Simulation summary

Ti$_2$Ru$_3$PtAl$_2$ (No. 123) | HSE06 | density of states within about 0.2 eV of the Fermi level: 0.155 states/eV per atom
Sc$_2$RhPd (No. 123) | LDA | density of states within about 0.2 eV of the Fermi level: 0.557 states/eV per atom | mean Fermi velocity: 5.034 10⁵ m/s
ZrCuIn2 (P4/mmm) | WC | density of states within about 0.2 eV of the Fermi level: 0.373 states/eV per atom | mean Fermi velocity: 5.814 10⁵ m/s
Ni$_3$In$_2$Ge (No. 191), same cell size and shape as Ni$_3$In$_2$Sn | r2SCAN+rVV10 | density of states within about 0.2 eV of the Fermi level: 0.464 states/eV per atom | spin polarisation near the Fermi level: -4.83 % | largest spin moment on one atom: 0.225 μB
MoZn2Al (P4/mmm), +1.5% shear strain between [100] and [001] | r2SCAN+rVV10 | density of states within about 0.2 eV of the Fermi level: 0.545 states/eV per atom | mean Fermi velocity: 3.828 10⁵ m/s | energy relative to the unstrained cell: 1.136 meV/atom | shear stress: 1.706 GPa
ScNi4Au (F-43m) | PBEsol | density of states within about 0.2 eV of the Fermi level: 1.062 states/eV per atom
Ta$_2$VC (No. 194) | vdW-DF-cx | density of states within about 0.2 eV of the Fermi level: 1.058 states/eV per atom
ZnCo3Al2 (P4/mmm), on the lattice of MgCo3Al2 | PBEsol | density of states within about 0.2 eV of the Fermi level: 0.421 states/eV per atom | Drude plasma energy (mean over directions): 3.764 eV | Drude plasma energy (in the basal plane): 3.983 eV | Drude plasma energy (along c): 3.283 eV | resistivity times mean free path, ρλ (mean over directions): 15.50 10⁻¹⁶ Ω m² | resistivity times mean free path, ρλ (in the basal plane): 13.69 10⁻¹⁶ Ω m²
ZrTaNb$_2$ (No. 225) | SCAN+rVV10 | density of states within about 0.2 eV of the Fermi level: 1.622 states/eV per atom | mean Fermi velocity: 4.599 10⁵ m/s
ordered TiSi$_{0.5}$Ge$_{0.5}$ (No. 65) | PBEsol | density of states within about 0.2 eV of the Fermi level: 0.611 states/eV per atom | mean Fermi velocity: 3.389 10⁵ m/s
CaLaPtCu (No. 156) | r2SCAN+SOC | density of states within about 0.2 eV of the Fermi level: 0.552 states/eV per atom | mean Fermi velocity: 3.590 10⁵ m/s
SrAu2As2 (I4/mmm), on the lattice of SrPd2As2 | LDA | density of states within about 0.2 eV of the Fermi level: 0.378 states/eV per atom
Mg$_6$ZnAl (No. 38) | r2SCAN | density of states within about 0.2 eV of the Fermi level: 0.344 states/eV per atom
CdAg (No. 129), same cell size and shape as AuAg | r2SCAN+D4 | density of states within about 0.2 eV of the Fermi level: 0.255 states/eV per atom | mean Fermi velocity: 12.48 10⁵ m/s
CoCN2 (P63/mmc), -3% biaxial strain in the (0001) plane | r2SCAN | density of states within about 0.2 eV of the Fermi level: 0.321 states/eV per atom | energy relative to the unstrained cell: 13.46 meV/atom | mean in-plane stress, positive in tension: -8.474 GPa
HfTaNbC3 (Imm2), -1.5% uniaxial strain along [100] | r2SCAN | density of states within about 0.2 eV of the Fermi level: 0.285 states/eV per atom | energy relative to the unstrained cell: 4.258 meV/atom | uniaxial stress, positive in tension: -7.895 GPa